First-principles data

Formula & Case & Functional & Remark & Isotropic ¹⁷O hyperfine coupling [MHz] & Principal ¹⁷O hyperfine value (smallest in size) [MHz] & Principal ¹⁷O hyperfine value (middle in size) [MHz] & Principal ¹⁷O hyperfine value (largest in size) [MHz] \\
\hline
amorphous In-Ga-O with In:Ga = 1:5 & O atom (neighbours Ga at 1.82 Å (which has 4 O), Ga at 1.87 Å (3 O), Ga at 2.03 Å (5 O); 3.07 Å from the defect) at an O vacancy (charge +1; the missing O was bonded to 3 Ga; nearest metals Ga at 1.7 Å, Ga at 1.9 Å, Ga at 2.3 Å, In at 3.5 Å and Ga at 3.7 Å) & LAK on r2SCAN geometries & not checked against measurements; a learned potential made the glass; this form is never the stable one in HSE06 & -29.8 & -16.5 & -16.9 & -55.8 \\
amorphous 1:1:2 indium-gallium-zinc oxide & O atom (neighbours Ga at 1.84 Å (which has 4 O), Zn at 1.94 Å (4 O), In at 2.06 Å (5 O); 2.62 Å from the defect) at an O vacancy (charge +1; the missing O was bonded to 1 In, 1 Ga and 2 Zn; nearest metals Zn at 2.2 Å, Ga at 2.3 Å, In at 2.5 Å, Zn at 2.7 Å and Zn at 2.9 Å) & r2SCAN & not checked against measurements; a learned potential made the glass; this form is never the stable one in HSE06 & -68.7 & -60.0 & -60.2 & -85.9 \\
amorphous 3:1:1 indium-gallium-zinc oxide & O atom (neighbours Zn at 1.91 Å (which has 4 O), Zn at 1.99 Å (4 O), Zn at 2.08 Å (4 O), In at 2.27 Å (6 O); 2.49 Å from the defect) at an O vacancy holding two H (charge +1; as two H on metals; the missing O was bonded to 1 In and 3 Zn; nearest metals Zn at 2.0 Å, Zn at 2.1 Å, In at 2.2 Å, Zn at 2.8 Å and Zn at 3.3 Å) & r2SCAN & a learned potential made the glass; the structure isn't a minimum in HSE06; this form is never the stable one in HSE06 & -17.4 & 4.5 & 4.9 & -61.6 \\
a-InGaZnO4 cooled at a rate of 270 × 10¹² K/s & O atom (neighbours Ga at 1.86 Å (which has 4 O), In at 2.04 Å (3 O), Zn at 2.06 Å (4 O); 2.55 Å from the defect) at an O vacancy holding one H (charge 0; as H on metal; the missing O was bonded to 2 In, 1 Ga and 1 Zn; nearest metals Ga at 1.8 Å, Zn at 1.8 Å, In at 2.3 Å, In at 3.5 Å and In at 3.6 Å) & r2SCAN & not checked against measurements; a learned potential made the glass; this form is never the stable one in HSE06 & -43.1 & -25.0 & -25.6 & -78.8 \\
amorphous Ga-Zn-O with Ga:Zn = 2:1 & O atom (neighbours Ga at 1.85 Å (which has 4 O), Ga at 1.87 Å (4 O), Ga at 1.88 Å (3 O); 3.3 Å from the defect) at an O vacancy holding one H (charge 0; as H on metal; the missing O was bonded to 3 Ga; nearest metals Ga at 1.7 Å, Ga at 1.7 Å, Ga at 2.0 Å, Ga at 3.3 Å and Zn at 3.4 Å) & r2SCAN & not checked against measurements; a learned potential made the glass; this form is never the stable one in HSE06 & -50.5 & -44.9 & -45.2 & -61.5 \\
amorphous 1:1:4 indium-gallium-zinc oxide & O atom (neighbours Zn at 2.02 Å (which has 3 O), In at 2.05 Å (4 O), In at 2.07 Å (5 O); 2.37 Å from the defect) at an O vacancy holding two H (charge +1; as two H on metals; the missing O was bonded to 1 In and 3 Zn; nearest metals Zn at 1.8 Å, Zn at 1.9 Å, Zn at 2.1 Å, In at 2.6 Å and Ga at 3.2 Å) & HSE06 on r2SCAN geometries & a learned potential made the glass; this form is never the stable one in HSE06 & -46.2 & -29.6 & -29.9 & -79.1 \\
amorphous 2:3:1 indium-gallium-zinc oxide & O atom (neighbours Ga at 1.85 Å (which has 4 O), Zn at 1.92 Å (4 O), In at 2.08 Å (4 O); 3.16 Å from the defect) at an O vacancy holding one H (charge 0; as H on metal; the missing O was bonded to 1 In and 2 Ga; nearest metals Ga at 1.9 Å, In at 1.9 Å, Ga at 2.1 Å, Ga at 3.1 Å and Ga at 3.6 Å) & LAK on r2SCAN geometries & not checked against measurements; a learned potential made the glass; this form is never the stable one in HSE06 & -58.1 & -49.6 & -49.7 & -74.9 \\
amorphous In-Ga-Zn oxide (In:Ga:Zn = 3:2:1) & O atom (neighbours Ga at 1.85 Å (which has 4 O), Zn at 1.96 Å (4 O), In at 2.07 Å (4 O); 3.66 Å from the defect) at an O vacancy holding one H (charge 0; as H on metal; the missing O was bonded to 3 In; nearest metals In at 2.0 Å, In at 2.3 Å, In at 2.5 Å, In at 3.0 Å and In at 3.5 Å) & HSE06 on r2SCAN geometries & not checked against measurements; a learned potential made the glass; it may ionize in a larger cell; this form is never the stable one in HSE06 & -67.1 & -54.5 & -54.6 & -92.1 \\
amorphous In-Zn-O with In:Zn = 2:1 & O atom (neighbours Zn at 1.91 Å (which has 5 O), Zn at 1.94 Å (4 O), In at 2.15 Å (4 O); 2.87 Å from the defect) at an O vacancy (charge +1; the missing O was bonded to 3 In; nearest metals In at 1.5 Å, In at 1.9 Å, In at 3.4 Å, Zn at 3.5 Å and In at 3.5 Å) & r2SCAN & not checked against measurements; a learned potential made the glass; it may ionize in a larger cell; this form is never the stable one in HSE06 & -42.1 & -31.6 & -32.1 & -62.6 \\
amorphous Ga-Zn-O with Ga:Zn = 5:1 & O atom (neighbours Ga at 1.88 Å (which has 4 O), Zn at 2.01 Å (4 O), Ga at 2.05 Å (6 O), Ga at 2.17 Å (4 O); 2.97 Å from the defect) at an O vacancy holding one H (charge 0; as H on metal; the missing O was bonded to 3 Ga and 1 Zn; nearest metals Ga at 1.6 Å, Ga at 1.9 Å, Ga at 2.3 Å, Zn at 2.7 Å and Ga at 3.4 Å) & r2SCAN & not checked against measurements; a learned potential made the glass; this form is never the stable one in HSE06 & -36.4 & -28.6 & -28.7 & -51.8 \\
amorphous Ga-Zn-O with Ga:Zn = 1:1 & O atom (neighbours Ga at 1.84 Å (which has 3 O), Ga at 1.93 Å (5 O), Ga at 1.97 Å (4 O); 1.97 Å from the defect) at an O vacancy holding one H (charge 0; as H on metal; the missing O was bonded to 3 Ga; nearest metals Ga at 1.8 Å, Ga at 1.9 Å, Ga at 2.3 Å, Zn at 3.1 Å and Zn at 3.2 Å) & r2SCAN & not checked against measurements; a learned potential made the glass; this form is never the stable one in HSE06 & -87.0 & -61.0 & -61.0 & -140 \\
Ga2O3 with an amorphous structure & O atom (neighbours Ga at 1.83 Å (which has 4 O), Ga at 1.84 Å (3 O), Ga at 1.92 Å (5 O); 2.9 Å from the defect) at an O vacancy (charge +1; the missing O was bonded to 3 Ga; nearest metals Ga at 1.7 Å, Ga at 2.1 Å, Ga at 2.4 Å, Ga at 3.2 Å and Ga at 3.4 Å) & r2SCAN & not checked against measurements; a learned potential made the glass; this form is never the stable one in HSE06 & -88.0 & -80.0 & -80.0 & -105 \\
amorphous In-Zn oxide (In:Zn = 1:3) & O atom (neighbours Zn at 1.91 Å (which has 4 O), Zn at 1.98 Å (4 O), Zn at 1.99 Å (5 O), Zn at 2.05 Å (5 O); 3.42 Å from the defect) at an O vacancy (charge +1; the missing O was bonded to 1 In and 3 Zn; nearest metals Zn at 1.9 Å, Zn at 1.9 Å, Zn at 2.5 Å, In at 2.6 Å and In at 3.3 Å) & LAK on r2SCAN geometries & not checked against measurements; a learned potential made the glass; it may ionize in a larger cell; this form is never the stable one in HSE06 & -34.8 & -28.8 & -28.9 & -46.8 \\
amorphous 1:4:1 indium-gallium-zinc oxide & O atom (neighbours Ga at 1.97 Å (which has 6 O), Ga at 2.00 Å (5 O), In at 2.11 Å (6 O), In at 2.30 Å (5 O); 3.09 Å from the defect) at an O vacancy (charge +1; the missing O was bonded to 1 In, 2 Ga and 1 Zn; nearest metals In at 2.1 Å, Ga at 2.4 Å, Zn at 2.6 Å, Ga at 2.8 Å and Zn at 3.2 Å) & HSE06 on r2SCAN geometries & not checked against measurements; a learned potential made the glass; this form is never the stable one in HSE06 & -41.7 & -34.3 & -34.3 & -56.6 \\
amorphous 1:2:1 indium-gallium-zinc oxide & O atom (neighbours Ga at 1.86 Å (which has 4 O), Zn at 1.95 Å (3 O), In at 2.10 Å (5 O); 2.91 Å from the defect) at an O vacancy (charge +1; the missing O was bonded to 2 Ga and 1 Zn; nearest metals Ga at 1.9 Å, Zn at 1.9 Å, Ga at 1.9 Å, Ga at 3.1 Å and Ga at 3.3 Å) & LAK on r2SCAN geometries & not checked against measurements; a learned potential made the glass; the structure isn't a minimum in HSE06; this form is never the stable one in HSE06 & -21.9 & -15.8 & -16.0 & -33.8 \\
amorphous In-Ga-Zn oxide (In:Ga:Zn = 5:1:6) & O atom (neighbours Zn at 1.96 Å (which has 4 O), In at 2.10 Å (4 O), In at 2.16 Å (6 O), Ga at 2.19 Å (5 O); 3.34 Å from the defect) at an O vacancy (charge +1; the missing O was bonded to 1 In and 3 Zn; nearest metals Zn at 1.8 Å, In at 2.0 Å, Zn at 2.5 Å, Zn at 2.8 Å and Zn at 3.7 Å) & LAK on r2SCAN geometries & not checked against measurements; a learned potential made the glass; it may ionize in a larger cell; this form is never the stable one in HSE06 & -62.0 & -44.0 & -44.0 & -99.0 \\
amorphous 1:3:2 indium-gallium-zinc oxide & O atom (neighbours Ga at 1.87 Å (which has 4 O), Ga at 1.95 Å (5 O), In at 2.25 Å (5 O); H at 2.21 Å; 2.21 Å from the defect) at interstitial H (charge 0; as H on metal; nearest metals Zn at 1.9 Å, In at 2.2 Å, Ga at 2.2 Å, Ga at 3.1 Å and Ga at 3.3 Å) & HSE06 on r2SCAN geometries & a learned potential made the glass; the structure isn't a minimum in HSE06; this form is never the stable one in HSE06 & -41.1 & -18.8 & -18.9 & -85.6 \\
amorphous In-Zn-O with In:Zn = 1:1 & O atom (neighbours Zn at 1.96 Å (which has 4 O), Zn at 2.08 Å (4 O), In at 2.19 Å (6 O), In at 2.30 Å (4 O); 3.78 Å from the defect) at an O vacancy (charge +1; the missing O was bonded to 1 In and 2 Zn; nearest metals Zn at 1.8 Å, In at 2.0 Å, Zn at 2.3 Å, Zn at 3.4 Å and Zn at 3.5 Å) & LAK on r2SCAN geometries & not checked against measurements; a learned potential made the glass; this form is never the stable one in HSE06 & -31.8 & -22.3 & -22.7 & -50.5 \\